DFT results

BaNiCrS3 (space group Cmcm)
functional: r2SCAN meta-GGA
maximum local magnetic moment: 3.05 μ_B
saturation magnetic polarisation Js: 0.19 T
modulus of the electron spin polarization P(EF): 100 %
ferromagnetic stabilization energy relative to the lowest competing magnetic order: 66 meV per magnetic atom

LiFe2Co4Al (space group P4/mmm)
functional: r2SCAN meta-GGA
maximum local magnetic moment: 2.86 μ_B
saturation magnetic polarisation Js: 1.39 T
modulus of the electron spin polarization P(EF): 59 %
ferromagnetic stabilization energy relative to the lowest competing magnetic order: 246 meV per magnetic atom

LaMn2TaO6 (space group P21)
functional: r2SCAN+U
maximum local magnetic moment: 4.18 μ_B
saturation magnetic polarisation Js: 0.00 T
ferromagnetic stabilization energy relative to the lowest competing magnetic order: -25 meV per magnetic atom

RbCoO2 (space group Cmce)
functional: r2SCAN+rVV10
maximum local magnetic moment: 2.58 μ_B
saturation magnetic polarisation Js: 0.00 T
ferromagnetic stabilization energy relative to the lowest competing magnetic order: -192 meV per magnetic atom

CdMn3S4 (space group Pmn21)
functional: r2SCAN meta-GGA
remark: the magnetic order is undecided
maximum local magnetic moment: 4.20 μ_B
saturation magnetic polarisation Js: 0.00 T
ferromagnetic stabilization energy relative to the lowest competing magnetic order: -121 meV per magnetic atom

Ca4Co4O9 (space group P2/m)
functional: r2SCAN+U
maximum local magnetic moment: 2.74 μ_B
saturation magnetic polarisation Js: 0.00 T
ferromagnetic stabilization energy relative to the lowest competing magnetic order: -109.8 meV per magnetic atom

Ba3Fe2O8 (space group C2/m)
functional: r2SCAN meta-GGA
maximum local magnetic moment: 2.08 μ_B
saturation magnetic polarisation Js: 0.00 T
ferromagnetic stabilization energy relative to the lowest competing magnetic order: -5 meV per magnetic atom

CsV2HS2 (space group P-3m1)
functional: r2SCAN+rVV10
maximum local magnetic moment: 2.15 μ_B
saturation magnetic polarisation Js: 0.00 T
ferromagnetic stabilization energy relative to the lowest competing magnetic order: -57 meV per magnetic atom